Computed values

Sr6YGaB6O18 (R-3, rhombohedral) was studied in DD-r²SCANH with spin-orbit coupling, where its calculated Eg equals 8.4 eV.
Within hybrid DFT (HSE06), V7NbZn16Bi8O48 (P1, triclinic) is found to have a calculated Eg of 4.1 eV.
ZnCa2O3 (C2/c, monoclinic) was studied in HSEsol, where its calculated Eg equals 4.3 eV.
tribarium silicate (Ba3SiO5) (I4/mcm, tetragonal) was studied in r²SCAN0, where its calculated Eg equals 6.0 eV.